Calculated properties

According to r2SCAN meta-GGA, tetragonal As2 Ca1 Pd4(100) (P4₂/mnm) has an electron work function of 3.3 eV.
At the r2SCAN meta-GGA level, tetragonal As1 Ba1 Bi1 Zn1(114) (I4/mmm) shows an electron work function of 3.1 eV.
At the r2SCAN meta-GGA level, the (20-21) surface of HfZr3 (P63/mmc) shows an electron work function of 3.8 eV.
According to r2SCAN meta-GGA, hexagonal Ge3 Mn5(101̄2) (P6₃/mcm) has an electron work function of 4.3 eV.
According to r2SCAN meta-GGA, the (110) surface of Hf3Ge (P42/n) has an electron work function of 3.5 eV.
At the r2SCAN meta-GGA level, the (310) surface of Th2MgGe2 (P4/mbm) shows an electron work function of 3.4 eV.
At the r2SCAN meta-GGA level, orthorhombic Bi2 Si2 Zr5(100) (Cmce) shows an electron work function of 4.5 eV.
According to r2SCAN meta-GGA, hexagonal Bi3 Ni1 Th5(0001) (P6₃/mcm) (NM calculation) has an electron work function of 3.1 eV.
According to r2SCAN+rVV10, the (112) surface of La3Zn11 (Immm) has an electron work function of 3.1 eV.
At the r2SCAN+rVV10 level, monoclinic Cu1 Pd1 Te4(111) (P2/m) shows an electron work function of 4.7 eV.
According to r2SCAN meta-GGA, the (01-12) surface of BaLa2O2 (P-3m1) has an electron work function of 2.5 eV.
According to r2SCAN meta-GGA, tetragonal Al1 Ni4(121) (I4/m) has an electron work function of 4.9 eV.